Task: estimate the PBEsol result for the Al4 In1 P3 Sb2 (11-20) surface (space group No. 160) (4.1 Å thick film).
Answer: theoretical E_g 1.8 eV

Q: What does r2SCAN give for a neutral Y interstitial in Y5Ni2As (space group Fmmm) (32-atom cell)?
A: The density of states N(E) averaged over approximately E_F ± 0.4 eV is 0.786 states/eV per atom.

Task: estimate the r2SCAN result for the As1 Ca1 Mg2 Sb1 (11-20) surface (space group No. 156) (6.7 Å thick film).
Answer: electron affinity χ 3.3 eV

Q: What does r2SCAN give for the neutral chromium vacancy (site 3 of 3) in Cr5 K1 Se8 (space group No. 12) (28-atom simulation cell)?
A: The total magnetization of the cell is 24 μB and the maximum site-projected spin moment is 3.037 μB.

Q: What does PBEsol give for the neutral niobium vacancy (site 3 of 3) in C3 Nb2 Ta1 (space group No. 12) (36-atom simulation cell)?
A: The density of states N(E) averaged over approximately E_F ± 0.4 eV is 0.301 states/eV per atom.

Q: What does BEEF-vdW give for the (100) surface of V3Ru4Ni (space group I4/mmm) (6.3 Å film) (remark: doubtful: it includes the strain energy of another functional's geometry)?
A: The surface energy is 2.6 J/m².

Task: estimate the OFR2 result for Ga substituting for Si (next to 8 Mo and 2 Si) in Mo5Si3 (space group C2/c) (1 in 12).
Answer: density of states N(E) averaged over approximately E_F ± 0.4 eV 0.639 states/eV per atom

Task: estimate the MACE-MPA-0 (machine-learned potential) result for LaCu2As2 (space group Fmmm).
Answer: average volume per atom 19 Å³ per atom

Q: What does MACE-MPA-0 (machine-learned potential) give for a neutral La vacancy in LaSc3O6 (space group R3) (40-atom cell, from the pure elements)?
A: The formation energy is 10.2 eV.

Task: estimate the r2SCAN result for the Al2 Mo1 Ti1 (010) surface (space group No. 44) (8.4 Å thick film).
Answer: average nearest-neighbor distance 2.640 Å, vertical distance between the film's topmost and bottommost nuclei 6.558 Å and separation of the closest pair of atoms 2.546 Å

Q: What does rVV10 give for a freestanding sheet of Cr1 I1 Se1 (space group No. 59) (thickness 1 layer) (remark: doubtful)?
A: The directionally averaged hole effective mass (harmonic mean) is 0.257 m_0.

Task: estimate the r2SCAN+D3(BJ)-ATM result for the Ag1 Y4 Zn1 (110) surface (space group No. 123) (10.0 Å thick film).
Answer: surface energy 1.1 J/m²